Simulation summary

DFT-HSE06 run on cubic Y2O3 (space group Ia-3), Fe on Y's site, charge +1, spin 2, on the Y site with 6 O at a mean 2.28 Å, about Ci symmetry, nucleus: O with 1 Fe at 1.94 Å and 3 Y at 2.39 to 2.42 Å, 1.94 Å from the atom with the most spin, mean of 2 alike finished: PAW-sphere p spin population of the atom = -0.007 electrons
DFT-HSE06 run on wurtzite AlN (space group P63mc), Pt at the Al position (Pt_{Al}), charge +2, spin 1/2, about Cs symmetry, nucleus: N with 3 Al at 1.90 to 1.95 Å and 1 Pt at 1.97 Å, 1.97 Å from the atom with the most spin, mean of 2 alike finished: PAW-sphere p spin population of the atom = 0.129 electrons
DFT-HSE06 run on monoclinic HfO2, La-Cu pair (La_{Hf}–Cu_{i}), charge -1, spin 1/2, about C1 symmetry, nucleus: O with 1 Cu at 1.94 Å, 2 Hf at 2.09 to 2.10 Å and 1 La at 2.42 Å, 1.94 Å from the atom with the most spin (remark: this charge is never the stable one) finished: PAW-sphere p spin population of the atom = 0.061 electrons
DFT-HSE06 run on α-Al2O3 (space group R-3c), Ga-O pair (Ga_{Al}–O_{i}), charge -1, spin 1/2, about C1 symmetry, nucleus: O with 3 Al at 1.85 to 1.98 Å and 1 O at 1.86 Å, part of the defect and with the most spin (remark: this charge is never the stable one) finished: PAW-sphere p spin population of the atom = 0.431 electrons
DFT-HSE06 run on hexagonal GaN, Fe-Sn pair (Fe_{Ga}–Sn_{Ga}), charge +1, spin 5/2, about Cs symmetry, nucleus: N with 3 Ga at 1.95 Å and 1 Fe at 1.96 Å, 1.96 Å from the atom with the most spin, mean of 2 alike finished: PAW-sphere p spin population of the atom = 0.103 electrons
DFT-HSE06 run on m-ZrO2, N-Sc pair (N_{O}–Sc_{Zr}), charge -1, spin 1/2, on the O site with 4 Zr at a mean 2.21 Å, about C1 symmetry, nucleus: O with 3 Zr at 2.15 to 2.28 Å and 1 Sc at 2.20 Å, 2.69 Å from the atom with the most spin (remark: this charge is never the stable one) finished: PAW-sphere p spin population of the atom = 0.030 electrons
DFT-HSE06 run on α-quartz SiO2 (space group P3221), C-Zr pair (C_{Si}–Zr_{Si}), charge +1, spin 1/2, about C1 symmetry, nucleus: O with 1 Si at 1.68 Å, with the most spin finished: PAW-sphere p spin population of the atom = 0.714 electrons
DFT-HSE06 run on HfZrO4 (space group Pc), C on O's site next to Sr on Hf's site, polar orthorhombic phase, Hf and Zr in alternate (001) planes, charge -1, spin 1/2, on the O site with 2 Hf and 1 Zr at a mean 2.11 Å, about C1 symmetry, nucleus: O with 2 Hf at 2.16 to 2.46 Å and 2 Zr at 2.18 to 2.19 Å, 2.65 Å from the atom with the most spin finished: PAW-sphere p spin population of the atom = 0.020 electrons
DFT-HSE06 run on beta-Ga2O3, N-Li pair (N_{O}–Li_{i}), charge +1, spin 1/2, on the O site with 3 Ga at a mean 1.87 Å, about C1 symmetry, nucleus: O with 3 Ga at 1.81 to 1.94 Å, 2.94 Å from the atom with the most spin finished: PAW-sphere p spin population of the atom = 0.019 electrons
DFT-HSE06 run on hexagonal La2O3 (space group P-3m1), Hf-Sr pair (Hf_{La}–Sr_{La}), charge +1, spin 1/2, about C1 symmetry, nucleus: O with 1 O at 2.42 Å and 5 La at 2.66 to 2.81 Å, with the most spin (remark: a lower, rearranged state exists) finished: PAW-sphere p spin population of the atom = 0.611 electrons
DFT-HSE06 run on rock-salt MgO, Li at the Mg position (Li_{Mg}), charge 0, spin 1/2, about C4v symmetry, nucleus: O with 5 Mg at 2.06 to 2.09 Å and 1 Li at 2.15 Å, 3.0 Å from the atom with the most spin, mean of 4 alike (remark: HSE06, which gave the structure, may spread the hole too far) finished: PAW-sphere p spin population of the atom = 0.036 electrons
DFT-HSE06 run on beta-Si3N4, Os at the Si position (Os_{Si}), charge -1, spin 1/2, about Cs symmetry, nucleus: N with 2 Si at 1.66 to 1.68 Å and 1 Os at 2.01 Å, 2.01 Å from the atom with the most spin, mean of 2 alike finished: PAW-sphere p spin population of the atom = 0.027 electrons
DFT-HSE06 run on rutile TiO2, Ni at the Ti position (Ni_{Ti}), charge +1, spin 1/2, about C1 symmetry, nucleus: O with 1 Ni at 1.85 Å and 2 Ti at 1.93 to 2.00 Å, 3.71 Å from the atom with the most spin (remark: this charge is never the stable one; the ground state is unsure) finished: PAW-sphere p spin population of the atom = -0.011 electrons